compound	symmetry	system	functional	result	measured
orthorhombic SrAuGe$_2$	Cmcm, orthorhombic	(001) plane strained biaxially by -1%	r²SCAN	density of states N(E) averaged over approximately E$_F$ ± 0.2 eV 0.364 states/eV per atom; total energy per atom referenced to zero strain 0.774 meV per atom; average in-plane normal stress (+ tensile, − compressive) -0.538 GPa	-
rhombohedral AgZnIn$_2$	R$\bar{3}$m, rhombohedral	-	PBEsol	elastic stiffness coefficient c$_{33}$ 134.1 GPa; elastic stiffness coefficient c$_{44}$ 31.53 GPa; Poisson's ratio (Hill) 0.376; polycrystalline longitudinal sound velocity 3.241 km s⁻¹; polycrystalline shear wave velocity 1.446 km s⁻¹; elastic Debye temperature θ$_D$ 178.8 K	-
NaNCO	R3m	-2.4% biaxial strain in the (0001) plane	PBEsol	unit cell dimension a 3.521 Å; lattice parameter c 15.27 Å; calculated density 1.976 g/cm3; avg. NN distance r$_{NN}$ 1.506 Å; shortest Na nearest-neighbour distance 2.412 Å; maximum first-shell Na–neighbour separation r$_{max}$ 2.453 Å	unstrained NaNCO (F5_1 type, R3m): density 1.937 g/cm³; unstrained NaNCO (R3m): a = 3.576, c = 15.1 Å
CoI3	C2/m	-	RS-DDH	calculated electronic band gap 1.35 eV	-
hexagonal NaMg$_5$	P6/mmm, hexagonal	-	HSE06	calculated electronic band gap 0.00 eV	-
tetragonal Fe$_2$KSe$_2$	I4/mmm, tetragonal	-	PBEsol+DMFT	largest lasting magnetic moment of any d shell in the paramagnetic regime 2.625 μB; instantaneous d-shell moment (maximum over sites) 2.821 μB	-
hexagonal K$_2$In	P6/mmm, hexagonal	-	PBEsol	density of states N(E) averaged over approximately E$_F$ ± 0.2 eV 0.683 states/eV per atom; mean magnitude of the group velocity on the Fermi surface 3.583 10⁵ m/s; G$_{Hill}$ 4.28 GPa; Young's modulus (Voigt–Reuss–Hill average) 11.22 GPa; elastic stiffness coefficient c$_{11}$ 20.16 GPa; elastic stiffness coefficient c$_{12}$ 10.57 GPa	-
SnPd₄U	F4̄3m	-	MACE-MPA-0 (machine-learned potential)	volume 18.5 A^3/atom	-
cubic ZrPdAuIn	F$\bar{4}$3m, cubic	-	vdW-DF-C09	density of states N(E) averaged over approximately E$_F$ ± 0.2 eV 0.439 states/eV per atom; mean magnitude of the group velocity on the Fermi surface 5.802 10⁵ m/s	-
TeOBr4	I4/m	-	rev-vdW-DF2	formation energy from the elements -0.46 eV per atom	-
YPt2NiGa4	R-3m	-	r²SCAN	formation energy from the elements -0.69 eV per atom	-
tetragonal PtPdPb$_4$	P4/mmm, tetragonal	-	PET-OMat-S (machine-learned potential)	volume 26.6 A^3/atom	-
trigonal Pm$_2$O$_3$	P$\bar{3}$m1, trigonal	-	GAM	volume 15.6 A^3/atom	-
trigonal CaIrRhO$_6$	P$\bar{3}$1m, trigonal	-	PBEsol	calculated density 6.320 g/cm3; avg. NN distance r$_{NN}$ 1.990 Å; unit cell dimension a 5.210 Å; lattice parameter c 9.638 Å; average nearest-neighbor distance at the 6-coordinate Ca site 2.373 Å	-
rhombohedral TiSn$_2$Te$_6$	R$\bar{3}$, rhombohedral	R$\bar{3}$ atomic arrangement with 67% mixed pairs	r²SCAN+D3(BJ)	unit cell dimension a 7.197 Å; lattice parameter c 18.31 Å; calculated density 6.373 g/cm3; avg. NN distance r$_{NN}$ 2.821 Å	-
rhombohedral La$_2$Te$_2$S	R$\bar{3}$m, rhombohedral	(0001) plane strained biaxially by +1.5%	HSE06+D3	volume 36.3 A^3/atom	-
Hf2ZrV3N6	P-62m	-	PET-OMat-S (machine-learned potential)	volume 10.3 A^3/atom	-
cubic MgGa$_3$	Pm$\bar{3}$m, cubic	-	GW (G₀W₀@PBE)	calculated electronic band gap 0.00 eV	-
Cs2Ag2HfS4	C222	on the lattice of Cs2Na2HfS4	r²SCAN	calculated electronic band gap 2.18 eV	-
orthorhombic WNb$_2$Cr$_2$N$_5$	Imm2, orthorhombic	-	PBEsol	calculated density 9.391 g/cm3; avg. NN distance r$_{NN}$ 2.087 Å; unit cell dimension a 2.991 Å; unit-cell parameter b 4.200 Å; lattice parameter c 15.30 Å; average nearest-neighbor distance at the 6-coordinate W site 2.157 Å	-
6H-SiC	P6$_3$mc, hexagonal	+2.25% shear deformation between [1$\bar{1}$00] and [11$\bar{2}$0]	Tersoff (force field)	total energy per atom referenced to zero strain 2.955 meV per atom; shear stress 4.063 GPa	-
VZrS2Se2	P-3m1	at 3 GPa	HSE06	calculated electronic band gap 0.00 eV	-
trigonal Sn$_4$GeSi$_7$	P3m1, trigonal	-	PET-OMat-S (machine-learned potential)	volume 25.3 A^3/atom	-
tetragonal MoCo$_4$Al$_5$	P4/mmm, tetragonal	-	MACE-MPA-0 (machine-learned potential)	G$_{Hill}$ 88.40 GPa; Young's modulus (Voigt–Reuss–Hill average) 226.7 GPa; elastic stiffness coefficient c$_{11}$ 282.3 GPa; elastic stiffness coefficient c$_{12}$ 131.3 GPa; elastic stiffness coefficient c$_{13}$ 137.0 GPa; elastic stiffness coefficient c$_{33}$ 203.3 GPa	-